alpha-TeO₂ was studied in LDA, where its formation energy equals -1.3 eV/atom. In experiments on TeO2 (P41212), the formation enthalpy is -77.58 kcal/mol (291 K). orthorhombic SrB₄O₇ (Pmn2₁, no. 31) was studied in r2SCAN0, where its formation energy equals -2.9 eV/atom. As measured, it has a formation enthalpy of -3332.6 kJ/mol (orthorhombic, 298 K). Within r2SCAN+D4, tetragonal LuAg₂ (I4/mmm, no. 139) is found to have a formation energy of -0.3 eV/atom. alpha-quartz-type GaAsO₄ (P3₁21, no. 152) was studied in vdW-DF3-opt2, where its formation energy equals -1.6 eV/atom. Measurements on it find a formation enthalpy of -240.6 kcal/mol (298 K).